DFT results

| Formula | Space group | Case | Theory | Remark | Specific surface energy [J m⁻²] | experiment |
|---|---|---|---|---|---|---|
| In<sub>2</sub>P<sub>4</sub>Sr<sub>3</sub> | Pnnm | (001) face, slab thickness = 4.3 Å | SevenNet-l3i5 (machine-learned potential) | - | 0.7 | - |
| Co | P6/mmm | (0001) face, slab thickness = 3.2 Å | DFT-LDA | doubtful: it includes the strain energy of another functional's geometry | 3.0 | Co (Fm-3m): mean surface energy 1.95 J/m² (solid-vapour, near melting point) |
| MgPt<sub>2</sub>Ti<sub>2</sub> | P4/mbm | (100) face, slab thickness = 11.3 Å | r²SCAN | - | 2.3 | - |
| P<sub>2</sub>TiW | P-3m1 | (11-20) face, slab thickness = 11.2 Å | HSE | doubtful: it includes the strain energy of another functional's geometry | 2.0 | - |
| orthorhombic LaYO3 | Pnma | (100) surface, 12.1 Å film | HSE | - | 1.0 | - |
| AlAu<sub>4</sub> | Cmmm | (010) face, slab thickness = 19.5 Å | MS-B86bl | doubtful: it includes the strain energy of another functional's geometry | 1.0 | - |
| Se<sub>4</sub>Zr<sub>5</sub> | I4/m | (001) face, slab thickness = 5.4 Å | GGA-PBEsol | - | 1.3 | - |
| TaTi<sub>2</sub> | P6/mmm | (10-11) face, slab thickness = 9.1 Å | r²SCAN+SOC | doubtful: it includes the strain energy of another functional's geometry | 2.3 | - |
| Al<sub>2</sub>InIr<sub>2</sub>NiTi<sub>3</sub> | Amm2 | (010) face, slab thickness = 18.7 Å | GGA-PBEsol | - | 2.8 | - |
| MgRh<sub>2</sub>Ta | P4/mmm | (110) face, slab thickness = 10.7 Å | MACE-MPA-0 (machine-learned potential) | - | 1.7 | - |
| rocksalt CTh | Fm-3m | (001) face, slab thickness = 10.6 Å | rev-vdW-DF2 | doubtful: it includes the strain energy of another functional's geometry | 1.1 | - |
| Bi<sub>2</sub>F<sub>8</sub>Zn | C2/m | (010) face, slab thickness = 3.7 Å | HISS | doubtful: it includes the strain energy of another functional's geometry | 0.4 | - |
| HfNbZr<sub>3</sub> | P-1 | (010) face, slab thickness = 14.0 Å | SevenNet-l3i5 (machine-learned potential) | - | 1.0 | - |
| AgCr<sub>2</sub>S<sub>4</sub> | C2/m | (001) face, slab thickness = 10.5 Å | r²SCAN | doubtful: it includes the strain energy of another functional's geometry | 1.4 | - |
| D019 Co<sub>3</sub>Ti | - | (0001) face, slab thickness = 8.2 Å | MEAM (force field) | - | 2.4 | - |
| Ga<sub>2</sub>MoTi<sub>3</sub> | P4/mmm | (110) face, slab thickness = 9.0 Å | HSEsol | doubtful: it includes the strain energy of another functional's geometry | 2.2 | - |
| NaCl-type BiPu | - | (110) face, slab thickness = 11.1 Å | PBEsol+SOC | not the ground state | 1.0 | - |
| anatase-type O<sub>2</sub>Zr | I4<sub>1</sub>/amd | (110) face, slab thickness = 7.1 Å | r²SCAN | - | 1.8 | O2Zr (monoclinic, P21/c): mean surface energy 1.9 J/m² (surface enthalpy, derived from experimental data) |
| MoRu3Ni2 | Amm2 | (010) surface, 6.7 Å film | PET-OMat-S (machine-learned potential) | - | 2.6 | - |
| HfScZr<sub>2</sub> | Pnma | (001) face, slab thickness = 12.8 Å | HSE | doubtful: it includes the strain energy of another functional's geometry | 1.9 | - |
| Ba<sub>2</sub>GeO<sub>2</sub>Te<sub>2</sub> | P2<sub>1</sub>/m | (110) face, slab thickness = 9.3 Å | HSE | doubtful: it includes the strain energy of another functional's geometry | 0.4 | - |
| beta-NTa<sub>2</sub> | - | (10-11) face, slab thickness = 13.4 Å | PET-MAD-S 1.6 (machine-learned potential) | - | 3.1 | - |
| MnFe3PtPd | Pmm2 | (110) surface, 8.5 Å film | HSE | doubtful: it includes the strain energy of another functional's geometry | 1.6 | - |
| HfMgO<sub>3</sub> | R-3 | (10-11) face, slab thickness = 4.4 Å | r²SCAN | - | 1.0 | - |
| CF<sub>2</sub>Ho<sub>2</sub> | P-3m1 | (11-20) face, slab thickness = 7.2 Å | GGA-PBEsol | - | 1.2 | - |
| Au<sub>2</sub>BaMgZn | I-4m2 | (100) face, slab thickness = 4.3 Å | GGA-PBEsol | - | 0.8 | - |
| AuPd<sub>3</sub>Zn<sub>4</sub> | P4/mmm | (110) face, slab thickness = 6.1 Å | GGA-PBEsol | - | 1.4 | - |
| FeNi<sub>3</sub> | R-3m | (11-20) face, slab thickness = 4.9 Å | EAM (force field) | - | 2.0 | - |
| CdTe | Pnma | (110) surface, 7.9 Å film | HSE | - | 0.2 | - |
| Sr3AsBi | Pmmn | (100) surface, 9.6 Å film | DFT-LDA | doubtful: it includes the strain energy of another functional's geometry | 0.8 | - |
| Fe2CoPtB2 | Fmm2 | (110) surface, 5.5 Å film | GGA-PBEsol | - | 2.5 | - |
| GdKNaO<sub>5</sub>Ta | P4/nmm | (100) face, slab thickness = 11.3 Å | MACE-MPA-0 (machine-learned potential) | - | 0.7 | - |